DFT results

1. AgAu2Fe4 [Cmmm]: GGA-PBEsol volumetric mass density 12.21 g/cm³, average nearest-neighbour interatomic distance 2.511 Å, lattice parameter along the a axis 2.896 Å, b 23.87 Å, unit cell dimension c 2.853 Å, mean bond length between the Ag site and its 14 nearest neighbours 2.797 Å
2. Pb2ZnSnS4 [R-3m]: PET-OMAD-S (machine-learned potential) formation energy from the elements -0.50 eV atom⁻¹
3. In3Al3P5Sb [P3m1], +1.5% biaxial strain in the (10-10) plane: r²SCAN average volume per atom 24.8 Å³ per atom
4. PbH3Br [Cmc21]: MACE-MPA-0+D3(BJ) (machine-learned potential) (remark: doubtful: it relaxed to a cell whose proportions differ from the given one's by over 8%) lowest Γ-point phonon frequency excluding acoustic modes (imaginary reported as negative) 23.00 cm⁻¹